Calculated properties

Calculations on a Ga atom (bonded to 4 O; to 5 O without the defect; 3.81 Å from the defect) at an O vacancy holding one H (charge -1; as H on metal; the missing O was bonded to 1 In and 2 Ga; nearest metals Ga at 1.6 Å, In at 2.3 Å, Ga at 2.6 Å, Zn at 3.5 Å and Ga at 3.5 Å) in low-density amorphous InGaZnO4 (5.53 g/cm³) with r2SCAN meta-GGA (remark: such values missed their lab check; a learned potential made the glass; metals trap two of the electrons, and in HSE06 such forms are almost never as stable as charge +1; includes a lasting rearrangement of the glass) yield a C_Q (e²qQ/h) of ⁷¹Ga of -16.8 MHz and an EFG asymmetry parameter η of 0.05.